Simulation summary

Formula; Space group; System; Theory; Remark; Result
gas-phase ion-pair formation e⁻ + AlCl2(NHMe) → AlCl2⁻ + NHMe⁺ (rearranged) + e⁻; -; -; B2GP-PLYP-D3(BJ)//ωB97X-D3(BJ); not checked against measurements; thermodynamic threshold (T = 0 K) 7.96 eV
(010)-oriented β-Ga2O3 with a hydroxylated surface (5.8 terminal and 5.8 bridging OH/nm² before exchange) on which fluorine has displaced 11.6 OH/nm²; -; lateral cell area of 1.37 nm²; r²SCAN+rVV10; a rebuilt layer, which a real surface needn't reach; "Q_Bader (mean) of added F bound to 2 Ga -0.74 e; mean F-Ga bond length for added fluorine bonded to 2 Ga 1.893 Å"
HF adsorbed on a bare GaAs(110) slab; -; adsorbed without dissociation, 0.74/nm²; r²SCAN+rVV10; -; "adsorbate charge state from Bader charge analysis (net charge, electron gain negative) -0.08 e; change in vacuum level on adsorption 0.03 eV"
Sc- and Nb-codoped o-HfO2 (Pca2₁), Sc at 12.5% and Nb at 12.5% of the cation sublattice; -; stress-free, one Hf24Sc4Nb4O64 SQS, homogeneous ferroelectric reversal along the tetragonal-mediated path; r²SCAN+rVV10; -; "average anion displacement relative to the cations 0.574 Å; effective anion charge averaged over the switching path -1.97 e"
gaseous SiF2(SMe); -; name: difluoro(methanethiolato)silicon; binary-encounter-Bethe (BEB) theory on Hartree-Fock orbitals with an ωB97M-V threshold; not checked against measurements; "maximum of the total ionization cross section σ_ion(E) for electron collisions 10.3 Å²; electron energy at the ionization cross section maximum 80 eV"
moly disulfide; -; Mo recoil, 2H polytype, bonded to 6 S, 150-atom cell at 0 K, at r2SCAN+rVV10's lattice, kicked about 3° off the line of one of its bonds, towards that neighbour, 3° from pointing at a bonded neighbour, 130° from the c axis, on a line that passes 0.1 Å from the S atom 2.4 Å ahead, one trajectory after a recoil of 17.2 eV; RPBE on r²SCAN geometries; not checked against measurements; maximum potential energy along the trajectory relative to the perfect crystal 14.21 eV
H-terminated Si(110) except at the reaction site; -; reaction SiH2Cl2(g) → SiHCl2* + H* (dissociative adsorption) at two bonded surface atoms (bare Si and bare Si), 1.25 nm² slab cell; transition-state theory on HSE06-D3(BJ)//r²SCAN+rVV10; r2SCAN+rVV10 missed its lab check on barriers; "log k (base 10, s⁻¹) referenced to the adsorbed state, T = 800 °C 10.2; log k (base 10, s⁻¹) referenced to the adsorbed state, T = 1000 °C 10.4"
NH2 adsorbed on 4H-SiC(0001), with one H on each top Si atom; -; coverage 1.02 per nm², intact; RPBE-D3//r²SCAN+rVV10; "not checked against measurements; at best metastable, as a reacted form is lower in r2SCAN+rVV10"; energy of adsorption, negative when adsorption is favorable -0.13 eV
monoclinic β-Ga2O3 (C2/m) with 2.5% of the Ga atoms replaced by Mo (9.5×10²⁰ cm⁻³); -; periodic supercell, dopant charge state q = 0, site next to 6 O, undoped r2SCAN cell parameters, SOC not included; LAK on r²SCAN geometries; not checked against measurements; "calculated mean energy of the second-lowest majority-spin Mo d level in the gap (above the valence band edge) 2.57 eV; calculated bottom of the second-lowest majority-spin Mo d level in the gap (above the valence band edge) 2.53 eV; calculated top of the second-lowest majority-spin Mo d level in the gap (above the valence band edge) 2.61 eV; filling of the second-lowest majority-spin Mo d level in the gap 100 %; share on Mo of the second-lowest majority-spin Mo d level in the gap 79 %"
NiI(a) → Ni(a) + I(a) dissociation step on the Ni(111) facet; -; -; harmonic transition-state theory on RPBE//rev-vdW-DF2; -; "log10 of the forward rate constant in s⁻¹ at 200 °C 10.7; log10 of the forward rate constant in s⁻¹ at 300 °C 11.0; log10 of the forward rate constant in s⁻¹ at 400 °C 11.2; base-10 logarithm of the per-site reverse rate constant in s⁻¹ at 300 °C and unit coverages 11.5"
a-In–Ga–Zn–O with cation ratio In:Ga:Zn = 1:1:4; -; "Ga atom (bonded to 4 O; 3.32 Å from the defect) at interstitial H (charge -1; as H on metal; nearest metals Zn at 1.7 Å, In at 1.8 Å, Zn at 2.6 Å, Ga at 3.2 Å and Zn at 3.2 Å)"; r2SCAN meta-GGA; "not checked against measurements; a learned potential made the glass; usually not the lowest form at this charge; without the cell's charged background, about 0.2 eV higher per unit of positive charge; with the core hole its sign may differ"; "Ga 1s XPS binding energy shift (initial-state approximation) referenced to the mean of all Ga sites in the defect-free film 0.13 eV; defect-induced initial-state shift in the Ga 1s binding energy of the same atom -0.14 eV"
the reaction CCO* → C2* + O* on Cu(111); -; -; rev-vdW-DF2; -; "stretched C-O bond length in the TS geometry (bond breaking) 1.82 Å; ν_imag of the transition state (magnitude, slab frozen) 506 cm-1; Bader charge on the adsorbate in the transition state (net) -1.49 e; ZPE correction to the forward barrier -0.10 eV"
monoclinic zirconium(IV) oxide; P2_1/c; Sc_Zr center, charge -1, atom: Zr with 7 O at 2.01 to 2.30 Å, 3.9 Å from the defect; HSE06 ΔSCF on r²SCAN geometries; such values missed their lab check, which had only other elements; Zr 3d core-electron binding energy shift (ΔCEBE) relative to the pristine lattice -0.26 eV
the C11b WSi2(110) / 7 atomic planes of N-terminated rock-salt TaN(111) / C11b WSi2(110) junction; -; listed from the bottom up, matched at 3:7:3 surface cells, strained by up to 3.4%, each crystal's close-packed rows turned from the last one's by 19° then 19°; RPBE; "the same calculation in r2SCAN missed its lab check; an idealized interface; a layer is distorted or partly rebuilt; a lower structure may exist"; "work of adhesion (between the lower WSi2 and the TaN) 1.82 J/m²; W_adh of the upper WSi2 on TaN 0.79 J m⁻²"
AlMe3 adsorbed on α-quartz SiO2(0001) with 9.7 F per nm²; -; adsorbed without dissociation, 0.70/nm²; r²SCAN+rVV10; at best metastable, as a reacted form is lower in r2SCAN+rVV10; "adsorbate charge state from Bader charge analysis (net charge, electron gain negative) 0.04 e; change in vacuum level on adsorption 0.25 eV"
bare AlN(10-10) surface; -; "surface Al atom (bonded to 3 N, and to C of the adsorbate; 0.1 Å above the adsorbate-free surface's top heavy atom) beside intact adsorbed AlMe3, adsorption density 1.08 nm⁻²"; PBEsol ΔSCF on r²SCAN+rVV10 geometries; "its lab check passed, but had no case like this; its calibration, in a metal, may not carry over; at best metastable, as a reacted form is lower"; E_B(Al 2p3/2) (adsorbate-free surface E_vac = 0, calibrated to one experimental line) 77.99 eV